Simulation summary

crystal	system	method	remark	result
amorphous gallium-zinc oxide (2:1 Ga:Zn)	O atom (neighbours Ga at 1.81 Å (which has 4 O), Ga at 1.84 Å (5 O), Zn at 2.06 Å (4 O); 3.53 Å from the defect) at an O vacancy (charge 0; the missing O was bonded to 2 Ga and 1 Zn; nearest metals Ga at 1.4 Å, Ga at 1.6 Å, Zn at 2.4 Å, Ga at 3.1 Å and Ga at 3.3 Å), broadening = 1 eV, energy calibrated to expt. ZnO peak	r²SCAN with half a core hole	not checked against measurements; a learned potential made the glass	oxygen K-edge photoabsorption cross section at peak 1 of 3 1.06 Mb; O K-edge XAS peak cross-section (peak 2 of 3) 0.86 Mb; O K-edge XAS peak height (absolute cross section, 3rd of 3 peaks) 0.68 Mb
amorphous indium-gallium oxide (1:5 In:Ga)	O atom (of a hydroxyl; neighbours Ga at 2.00 Å (which has 5 O), In at 2.23 Å (6 O), Ga at 2.26 Å (6 O); H at 0.981 Å; 0.98 Å from the defect) at interstitial H (charge +1; as a hydroxyl; nearest metals Ga at 2.4 Å, Ga at 2.6 Å, Ga at 2.7 Å, In at 2.8 Å and In at 2.9 Å), broadening = 1 eV, energy calibrated to expt. ZnO peak	LAK with a full core hole on r²SCAN geometries	not checked against measurements; a learned potential made the glass	oxygen K-edge photoabsorption cross section at peak 1 of 2 1.17 Mb; O K-edge XAS peak cross-section (peak 2 of 2) 1.26 Mb
amorphous gallium-zinc oxide (5:1 Ga:Zn)	O atom (neighbours Ga at 1.85 Å (which has 4 O), Ga at 1.86 Å (5 O), Ga at 1.92 Å (5 O)), defect-free quenched configuration #5, spectral broadening 1 eV, measured ZnO peak used as the energy calibration standard	LAK with a full core hole on r²SCAN geometries	not checked against measurements; a learned potential made the glass	oxygen K-edge photoabsorption cross section at peak 1 of 4 0.81 Mb; O K-edge XAS peak cross-section (peak 2 of 4) 0.93 Mb; O K-edge XAS peak height (absolute cross section, 3rd of 4 peaks) 0.64 Mb; σ_peak (O K-edge, peak 4 of 4) 0.61 Mb
amorphous In-Zn oxide (In:Zn = 1:3)	O atom (of a hydroxyl; neighbours Zn at 1.99 Å (which has 4 O), Zn at 1.99 Å (4 O), Zn at 1.99 Å (4 O); H at 1.033 Å; 1.03 Å from the defect) at interstitial H (charge +1; as a hydroxyl; nearest metals Zn at 2.4 Å, Zn at 2.4 Å, Zn at 2.5 Å, Zn at 2.5 Å and In at 3.0 Å), 1 eV broadening, energy scale calibrated to ZnO's measured peak	r²SCAN with a full core hole	not checked against measurements; a learned potential made the glass; includes a lasting rearrangement of the glass	oxygen K-edge photoabsorption cross section at peak 1 of 2 0.84 Mb; O K-edge XAS peak cross-section (peak 2 of 2) 1.71 Mb
amorphous gallium-zinc oxide (1:1 Ga:Zn)	O atom (neighbours Ga at 1.80 Å (which has 4 O), Zn at 1.95 Å (4 O), Zn at 1.98 Å (4 O); 3.4 Å from the defect) at an O vacancy (charge 0; the missing O was bonded to 2 Ga and 1 Zn; nearest metals Ga at 1.5 Å, Ga at 1.7 Å, Zn at 2.5 Å, Ga at 3.5 Å and Ga at 3.8 Å), broadening = 1 eV, energy calibrated to expt. ZnO peak	r²SCAN with a full core hole	not checked against measurements; a learned potential made the glass	oxygen K-edge photoabsorption cross section at peak 1 of 4 1.00 Mb; O K-edge XAS peak cross-section (peak 2 of 4) 0.76 Mb; O K-edge XAS peak height (absolute cross section, 3rd of 4 peaks) 0.76 Mb; σ_peak (O K-edge, peak 4 of 4) 0.49 Mb
amorphous InGaZnO4 of low density (5.53 g/cm³)	O atom (neighbours Ga at 1.87 Å (which has 4 O), Zn at 1.89 Å (4 O), In at 2.06 Å (5 O); 3.23 Å from the defect) at an O vacancy (charge 0; the missing O was bonded to 1 Ga and 3 Zn; nearest metals Zn at 1.7 Å, Ga at 1.8 Å, Zn at 2.2 Å, Zn at 3.3 Å and Zn at 3.5 Å), 1 eV broadening, energy scale calibrated to ZnO's measured peak	LAK with a full core hole on r²SCAN geometries	not checked against measurements; a learned potential made the glass	oxygen K-edge photoabsorption cross section at peak 1 of 4 0.84 Mb; O K-edge XAS peak cross-section (peak 2 of 4) 0.74 Mb; O K-edge XAS peak height (absolute cross section, 3rd of 4 peaks) 0.79 Mb; σ_peak (O K-edge, peak 4 of 4) 0.34 Mb
amorphous Ga-Zn oxide (Ga:Zn = 1:2)	O atom (neighbours Ga at 1.81 Å (which has 4 O), Zn at 1.94 Å (4 O), Zn at 2.02 Å (4 O), Zn at 2.21 Å (4 O)), defect-free, quenched sample 4, 1 eV broadening, energy scale calibrated to ZnO's measured peak	r²SCAN with half a core hole	not checked against measurements; a learned potential made the glass	oxygen K-edge photoabsorption cross section at peak 1 of 3 1.06 Mb; O K-edge XAS peak cross-section (peak 2 of 3) 1.26 Mb; O K-edge XAS peak height (absolute cross section, 3rd of 3 peaks) 0.83 Mb
non-crystalline In–Ga–Zn oxide with [In]:[Ga]:[Zn] = 2:3:1	O atom (neighbours Ga at 1.80 Å (which has 5 O), In at 2.04 Å (6 O), Zn at 2.13 Å (6 O)), defect-free quenched configuration #1, spectral broadening 1 eV, measured ZnO peak used as the energy calibration standard	r²SCAN with a full core hole	not checked against measurements; a learned potential made the glass	oxygen K-edge photoabsorption cross section at peak 1 of 4 1.03 Mb; O K-edge XAS peak cross-section (peak 2 of 4) 0.83 Mb; O K-edge XAS peak height (absolute cross section, 3rd of 4 peaks) 0.69 Mb; σ_peak (O K-edge, peak 4 of 4) 0.42 Mb
amorphous indium-zinc oxide (1:5 In:Zn)	O atom (neighbours Zn at 2.00 Å (which has 5 O), Zn at 2.02 Å (5 O), Zn at 2.06 Å (4 O), Zn at 2.17 Å (5 O), In at 2.17 Å (6 O)), defect-free quenched configuration #3, spectral broadening 1 eV, measured ZnO peak used as the energy calibration standard	LAK with a full core hole on r²SCAN geometries	not checked against measurements; a learned potential made the glass	oxygen K-edge photoabsorption cross section at peak 1 of 2 0.77 Mb; O K-edge XAS peak cross-section (peak 2 of 2) 0.99 Mb
non-crystalline In–Ga–Zn oxide with [In]:[Ga]:[Zn] = 3:2:1	O atom (neighbours Ga at 1.85 Å (which has 4 O), Zn at 1.89 Å (4 O), In at 2.17 Å (6 O)), defect-free quenched configuration #6, spectral broadening 1 eV, measured ZnO peak used as the energy calibration standard	r²SCAN with half a core hole	not checked against measurements; a learned potential made the glass	oxygen K-edge photoabsorption cross section at peak 1 of 2 1.19 Mb; O K-edge XAS peak cross-section (peak 2 of 2) 0.64 Mb
amorphous indium-gallium oxide (1:2 In:Ga)	O atom (neighbours Ga at 1.91 Å (which has 5 O), Ga at 2.00 Å (5 O), In at 2.10 Å (5 O)), defect-free quenched configuration #3, spectral broadening 1 eV, measured ZnO peak used as the energy calibration standard	r²SCAN with half a core hole	not checked against measurements; a learned potential made the glass	oxygen K-edge photoabsorption cross section at peak 1 of 5 0.80 Mb; O K-edge XAS peak cross-section (peak 2 of 5) 0.94 Mb; O K-edge XAS peak height (absolute cross section, 3rd of 5 peaks) 0.94 Mb; σ_peak (O K-edge, peak 4 of 5) 0.87 Mb; σ_peak (O K-edge, peak 5 of 5) 0.59 Mb
non-crystalline In–Ga–Zn oxide with [In]:[Ga]:[Zn] = 10:1:1	O atom (neighbours Ga at 1.83 Å (which has 4 O), In at 2.10 Å (5 O), In at 2.19 Å (6 O)), defect-free quenched configuration #7, spectral broadening 1 eV, measured ZnO peak used as the energy calibration standard	LAK with a full core hole on r²SCAN geometries	not checked against measurements; a learned potential made the glass	oxygen K-edge photoabsorption cross section at peak 1 of 2 1.18 Mb; O K-edge XAS peak cross-section (peak 2 of 2) 0.76 Mb
amorphous indium-zinc oxide (2:1 In:Zn)	O atom (neighbours Zn at 1.96 Å (which has 4 O), In at 2.18 Å (5 O), In at 2.19 Å (6 O), In at 2.20 Å (5 O); 2.42 Å from the defect) at an O vacancy (charge +2; the missing O was bonded to 2 In and 2 Zn; nearest metals Zn at 2.1 Å, In at 2.4 Å, Zn at 2.5 Å, In at 2.7 Å and In at 3.2 Å), broadening = 1 eV, energy calibrated to expt. ZnO peak	r²SCAN with half a core hole	not checked against measurements; a learned potential made the glass	oxygen K-edge photoabsorption cross section at peak 1 of 4 0.85 Mb; O K-edge XAS peak cross-section (peak 2 of 4) 0.90 Mb; O K-edge XAS peak height (absolute cross section, 3rd of 4 peaks) 1.01 Mb; σ_peak (O K-edge, peak 4 of 4) 0.59 Mb
amorphous indium-zinc oxide (1:2 In:Zn)	O atom (neighbours Zn at 1.98 Å (which has 4 O), In at 2.06 Å (5 O), In at 2.10 Å (5 O); 2.53 Å from the defect) at an O vacancy (charge 0; the missing O was bonded to 2 In and 2 Zn; nearest metals In at 2.0 Å, Zn at 2.0 Å, Zn at 2.1 Å, In at 2.4 Å and Zn at 3.4 Å), broadening = 1 eV, energy calibrated to expt. ZnO peak	LAK with a full core hole on r²SCAN geometries	not checked against measurements; a learned potential made the glass; it may ionize in a larger cell	oxygen K-edge photoabsorption cross section at peak 1 of 3 0.89 Mb; O K-edge XAS peak cross-section (peak 2 of 3) 0.65 Mb; O K-edge XAS peak height (absolute cross section, 3rd of 3 peaks) 0.50 Mb
amorphous In-Ga oxide (In:Ga = 3:1)	O atom (neighbours Ga at 1.85 Å (which has 4 O), In at 2.08 Å (6 O), In at 2.16 Å (6 O)), defect-free, quenched sample 6, 1 eV broadening, energy scale calibrated to ZnO's measured peak	r²SCAN with half a core hole	not checked against measurements; a learned potential made the glass	oxygen K-edge photoabsorption cross section at peak 1 of 2 1.14 Mb; O K-edge XAS peak cross-section (peak 2 of 2) 1.14 Mb
amorphous In-Ga-Zn oxide (In:Ga:Zn = 2:1:3)	O atom (neighbours Zn at 1.88 Å (which has 3 O), In at 2.07 Å (5 O), In at 2.15 Å (5 O), Zn at 2.22 Å (5 O)), defect-free, quenched sample 3, 1 eV broadening, energy scale calibrated to ZnO's measured peak	r²SCAN with a full core hole	not checked against measurements; a learned potential made the glass	oxygen K-edge photoabsorption cross section at peak 1 of 2 1.07 Mb; O K-edge XAS peak cross-section (peak 2 of 2) 0.64 Mb
amorphous indium-zinc oxide (5:1 In:Zn)	O atom (neighbours In at 2.10 Å (which has 5 O), In at 2.18 Å (5 O), In at 2.33 Å (6 O)), defect-free cell from quench 1, reconstructed into a lower-energy geometry, 1 eV spectral smearing, energy scale anchored to the experimental peak of ZnO	r²SCAN with a full core hole	not checked against measurements; a learned potential made the glass	oxygen K-edge photoabsorption cross section at peak 1 of 3 1.05 Mb; O K-edge XAS peak cross-section (peak 2 of 3) 0.63 Mb; O K-edge XAS peak height (absolute cross section, 3rd of 3 peaks) 0.38 Mb
non-crystalline In–Ga–Zn oxide with [In]:[Ga]:[Zn] = 1:3:2	O atom (neighbours Ga at 1.82 Å (which has 4 O), Zn at 2.04 Å (4 O), In at 2.07 Å (5 O)), defect-free quenched configuration #7, spectral broadening 1 eV, measured ZnO peak used as the energy calibration standard	r²SCAN with half a core hole	not checked against measurements; a learned potential made the glass	oxygen K-edge photoabsorption cross section at peak 1 of 4 0.80 Mb; O K-edge XAS peak cross-section (peak 2 of 4) 0.94 Mb; O K-edge XAS peak height (absolute cross section, 3rd of 4 peaks) 0.99 Mb; σ_peak (O K-edge, peak 4 of 4) 0.48 Mb
amorphous gallium-zinc oxide (1:5 Ga:Zn)	O atom (neighbours Ga at 1.88 Å (which has 4 O), Zn at 2.01 Å (4 O), Zn at 2.06 Å (4 O), Zn at 2.17 Å (4 O)), defect-free quenched configuration #1, spectral broadening 1 eV, measured ZnO peak used as the energy calibration standard	LAK with a full core hole on r²SCAN geometries	not checked against measurements; a learned potential made the glass	oxygen K-edge photoabsorption cross section at peak 1 of 2 1.06 Mb; O K-edge XAS peak cross-section (peak 2 of 2) 0.94 Mb
non-crystalline In–Ga–Zn oxide with [In]:[Ga]:[Zn] = 3:1:1	O atom (neighbours Zn at 1.88 Å (which has 4 O), Zn at 1.97 Å (4 O), In at 2.09 Å (5 O)), defect-free quenched configuration #6, spectral broadening 1 eV, measured ZnO peak used as the energy calibration standard	r²SCAN with a full core hole	not checked against measurements; a learned potential made the glass	oxygen K-edge photoabsorption cross section at peak 1 of 3 0.67 Mb; O K-edge XAS peak cross-section (peak 2 of 3) 0.89 Mb; O K-edge XAS peak height (absolute cross section, 3rd of 3 peaks) 0.62 Mb
amorphous indium-zinc oxide (1:1 In:Zn)	O atom (neighbours Zn at 1.96 Å (which has 4 O), Zn at 2.02 Å (4 O), In at 2.24 Å (5 O), In at 2.26 Å (6 O)), defect-free quenched configuration #6, spectral broadening 1 eV, measured ZnO peak used as the energy calibration standard	r²SCAN with half a core hole	not checked against measurements; a learned potential made the glass	oxygen K-edge photoabsorption cross section at peak 1 of 3 0.95 Mb; O K-edge XAS peak cross-section (peak 2 of 3) 1.14 Mb; O K-edge XAS peak height (absolute cross section, 3rd of 3 peaks) 1.14 Mb
amorphous In-Ga-Zn oxide (In:Ga:Zn = 1:3:6)	mean spectrum of 8 random O atoms, defect-free, quenched sample 6, 1 eV broadening, energy scale calibrated to ZnO's measured peak	r²SCAN with a full core hole	not checked against measurements; a learned potential made the glass	absorption cross-section at the only O K-edge peak 1.02 Mb
amorphous In-Ga-Zn oxide (In:Ga:Zn = 4:1:1)	O atom (of a hydroxyl; neighbours Ga at 1.92 Å (which has 5 O), In at 2.08 Å (5 O); H at 0.980 Å; 0.98 Å from the defect) at interstitial H (charge +1; as a hydroxyl; nearest metals Zn at 2.3 Å, Ga at 2.5 Å, In at 2.6 Å, In at 3.4 Å and In at 3.4 Å), 1 eV broadening, energy scale calibrated to ZnO's measured peak	r²SCAN with a full core hole	not checked against measurements; a learned potential made the glass; includes a lasting rearrangement of the glass	absorption cross-section at the only O K-edge peak 1.20 Mb
non-crystalline In–Ga–Zn oxide with [In]:[Ga]:[Zn] = 1:2:1	O atom (neighbours Ga at 1.80 Å (which has 4 O), In at 2.09 Å (5 O), In at 2.25 Å (6 O)), defect-free quenched configuration #7, spectral broadening 1 eV, measured ZnO peak used as the energy calibration standard	LAK with a full core hole on r²SCAN geometries	not checked against measurements; a learned potential made the glass	oxygen K-edge photoabsorption cross section at peak 1 of 2 0.87 Mb; O K-edge XAS peak cross-section (peak 2 of 2) 1.06 Mb